crystal; space group; system; functional; remark; result; measured
HgMgSe3Zn; P3m1; under biaxial strain of -2% in the (11-20) plane; PBEsol; without LO-TO splitting; highest phonon wavenumber at q = 0 (without LO–TO splitting) 298 1/cm; -
Ba4PO; P2/m; -; optB86b-vdW; doubtful: it includes the strain energy of another functional's geometry; formation enthalpy -1.26 eV/atom; -
AlAsIn3Sb3; Cm; -; HSE06; -; effective mass of electrons 0.04 m_0; -
Bi2HfO6Sr; R3; external pressure of 4 GPa; GW (G₀W₀@HSE06); -; calculated bandgap energy 4.41 eV; -
VNb5N3; Cm; -; HSE06; -; calculated bandgap energy 0.00 eV; -
Ag2BaSeTe; P3m1; -; r2SCAN; -; effective mass of electrons 0.16 m_0; -
rutile germanium(IV) oxide; P4_2/mnm; +6.75% [001]/[110] shear strain; B3LYP; -; "calculated direct gap Eg,dir 3.623 eV; energy relative to the unstrained structure 19.99 meV atom⁻¹; stress in shear 9.959 GPa"; unstrained GeO2 (rutile, P42/mnm): band gap = 4.68 eV
Hf4Pd; I4/mmm; -; PET-MAD-S 1.6 (machine-learned potential); -; mean atomic volume 20.6 Å³/atom; -
NaZr2BiTe2; R-3m; at 3 GPa; r2SCAN; -; volume change -5.375 %; -
Mo7Nb; I4/mmm; -; PBEsol; -; bulk modulus K 267 GPa; -
B4NbTi; Pmma; superlattice with 2/2 periodicity; HSE06; -; mean atomic volume 8.8 Å³/atom; -
AgCuIn2Te4; I-4; at 4 GPa; PBE0; -; calculated direct gap Eg,dir 1.820 eV; -